Calculated properties

isolated W adatom on Cu(111) with 25% Cr in the top layer / transition-state theory on RPBE with PBEsol's prefactor (remark: not checked against measurements; functionals disagree on its spin; the added element's arrangement is assumed; the prefactor is assumed, and may be tenfold off) / rate per path of exchange with a surface atom (25 °C): 4.7e-08 s⁻¹ / rate per path of exchange with a surface atom (100 °C): 0.00040 s⁻¹ / rate per path of exchange with a surface atom (250 °C): 12 s⁻¹ / rate per path of exchange with a surface atom (400 °C): 3600 s⁻¹
a single Co adatom on Au(100) / transition-state theory on r2SCAN+rVV10 (remark: this method missed its lab check on barriers; the prefactor is assumed, and may be tenfold off) / rate per path of exchange with a surface atom (25 °C): 2.5e+08 s⁻¹ / rate per path of exchange with a surface atom (100 °C): 1.8e+09 s⁻¹ / rate per path of exchange with a surface atom (250 °C): 1.7e+10 s⁻¹ / rate per path of exchange with a surface atom (400 °C): 6e+10 s⁻¹
individual Al ad-atom on Al(111) whose topmost layer has one in four atoms replaced by Au / transition-state theory on PBEsol with r2SCAN+rVV10's prefactor (remark: not checked against measurements; the added element's arrangement is assumed; the prefactor is assumed, and may be tenfold off) / rate per path of exchange with a surface atom (25 °C): 150000 s⁻¹ / rate per path of exchange with a surface atom (100 °C): 4.9e+06 s⁻¹ / rate per path of exchange with a surface atom (250 °C): 2.6e+08 s⁻¹ / rate per path of exchange with a surface atom (400 °C): 2.3e+09 s⁻¹
isolated Rh adatom on Pt(100) / transition-state theory on RPBE with r2SCAN+rVV10's prefactor (remark: the same calculation in r2SCAN+rVV10 missed its lab check on barriers; functionals disagree on its spin; the prefactor is assumed, and may be tenfold off) / rate per path of exchange with a surface atom (25 °C): 940000 s⁻¹ / rate per path of exchange with a surface atom (100 °C): 1.9e+07 s⁻¹ / rate per path of exchange with a surface atom (250 °C): 6.1e+08 s⁻¹ / rate per path of exchange with a surface atom (400 °C): 4.1e+09 s⁻¹
isolated Nb adatom on Rh(100) / transition-state theory on RPBE with r2SCAN+rVV10's prefactor (remark: the same calculation in r2SCAN+rVV10 missed its lab check on barriers; the adatom is metastable, as it's lower once it enters or rearranges the surface; the prefactor is assumed, and may be tenfold off) / rate per path of exchange with a surface atom (25 °C): 1e-05 s⁻¹ / rate per path of exchange with a surface atom (100 °C): 0.031 s⁻¹ / rate per path of exchange with a surface atom (250 °C): 290 s⁻¹ / rate per path of exchange with a surface atom (400 °C): 47000 s⁻¹